DFT results

Calculations on CaGd2InS (P4/mmm, no. 123) with HSE06 (remark: not the ground state) yield an E_form of -0.96 eV/atom.
Calculations on Cu2NiO2 (P-3m1, no. 164) with WC yield an E_form of -0.47 eV/atom.
Calculations on Ba2ScSbO6 (Fm-3m, no. 225) with r2SCAN+D3(BJ) yield an E_form of -3.02 eV/atom.
Calculations on FrAu2CuSe2 (C2/m) with PBEsol yield an E_form of -0.38 eV/atom.
Calculations on Au2CdSnTe4 (I-42m, no. 121) with optB88-vdW (remark: doubtful: it includes the strain energy of another functional's geometry) yield an E_form of -0.11 eV/atom.
Calculations on Zn4SSe2Te (R3m, no. 160) with LAK (remark: doubtful: it includes the strain energy of another functional's geometry) yield an E_form of -0.83 eV/atom.
Calculations on YAuGa (P63/mmc, no. 194) with PBEsol yield an E_form of -0.85 eV/atom.
Calculations on SrAu3Zn2 (P6/mmm) with optB88-vdW yield an E_form of -0.50 eV/atom.
Calculations on CsAuF5 (C2/m, no. 12) with PET-MAD-S 1.6 (machine-learned potential) yield an E_form of -1.82 eV/atom.
Calculations on TiAuIn (F-43m, no. 216) with HSE06 (remark: doubtful: it includes the strain energy of another functional's geometry) yield an E_form of -0.29 eV/atom.
With SCAN, we obtain for ScGaAl2N4 (P-42m, no. 111) (remark: doubtful: it includes the strain energy of another functional's geometry) an E_form of -1.34 eV/atom.
With MACE-MPA-0 (machine-learned potential), we obtain for Ag2In (Pmmn, no. 59) an E_form of -0.02 eV/atom.
With PBEsol, we obtain for Cu2Ag2Zn (I4/mmm) an E_form of 0.00 eV/atom.
With vdW-DF-cx, we obtain for BaSb2Bi (C2/m, no. 12) (remark: doubtful: it includes the strain energy of another functional's geometry) an E_form of -0.48 eV/atom.
With PET-OMAD-S (machine-learned potential), we obtain for Rb2P3N3 (Fmmm, no. 69) an E_form of 0.09 eV/atom.
With RPA@r2SCAN, we obtain for HfCuNiAl (F-43m, no. 216) an E_form of -0.48 eV/atom.
With PBEsol, we obtain for MgPt2Al (I4/mmm, no. 139) an E_form of -0.92 eV/atom.
Calculations on WVS2Se2 (P3m1, no. 156) with r2SCAN+D3(BJ) yield an E_form of -0.89 eV/atom.
With HSE06, we obtain for LiZn2ScO4 (I-42m, no. 121) an E_form of -2.25 eV/atom.
Calculations on WPd3Cu2 (P4/mmm, no. 123) with r2SCAN yield an E_form of -0.06 eV/atom.
Calculations on SnCd3SeTe3 (R3m, no. 160) with r2SCAN yield an E_form of -0.46 eV/atom.
With r2SCAN, we obtain for ordered K2S0.5Se0.5 (R-3m, no. 166) an E_form of -1.28 eV/atom.
Calculations on Ta5TiC3 (P3m1) with AM05 (remark: doubtful: it includes the strain energy of another functional's geometry) yield an E_form of -0.65 eV/atom.
With r2SCAN, we obtain for HfTiWPd (P4mm, no. 99) an E_form of -0.35 eV/atom.
With WC, we obtain for In4NPAs2 (P-4m2, no. 115) (remark: doubtful: it includes the strain energy of another functional's geometry) an E_form of -0.03 eV/atom.
With HSE06, we obtain for VWCN (R-3m) (remark: doubtful: it includes the strain energy of another functional's geometry) an E_form of -0.28 eV/atom.
Calculations on Zr3TiBi2As2 (P3m1, no. 156) with r2SCAN yield an E_form of -0.90 eV/atom.
Calculations on CoAsS4 (C2/m, no. 12) with MS-PBEl (remark: doubtful: it includes the strain energy of another functional's geometry) yield an E_form of -0.18 eV/atom.
With r2SCAN, we obtain for Cs2SiCl5Br (I4mm, no. 107) an E_form of -1.76 eV/atom.
Calculations on vacancy-ordered double perovskite Cs2TiCl6 with WC yield an E_form of -1.92 eV/atom. As measured, it has a formation enthalpy of -1797 kJ/mol.
Calculations on CuIn2AsSe2 (I-4m2, no. 119) with PBEsol+SOC (remark: doubtful: it includes the strain energy of another functional's geometry) yield an E_form of -0.32 eV/atom.
With PBEsol, we obtain for Pt2Pd2Co3Ni (C2/m, no. 12) an E_form of -0.01 eV/atom.